First-principles data

compound; space group; case; observed; method; calculated electronic band gap [eV]
3C-SiC(110) slab; -; H-terminated 6.2 Å slab; bulk SiC (3C, F-43m): band gap = 2.3 eV (indirect); r²SCAN; 2.88
ferroelectric NbLiO3; -; -; band gap = 4.19 eV (ultraviolet reflectivity); LAK; 4.03
Si2N2O(010) slab; Cmc21, No. 36; 5.5 Å slab; -; HSE06@PBE; 4.08
HfSiO4; F-43m; (110) surface, 8.7 Å film; bulk HfSiO4 (amorphous): band gap = 6.0 eV; HSE06@PBE; 2.52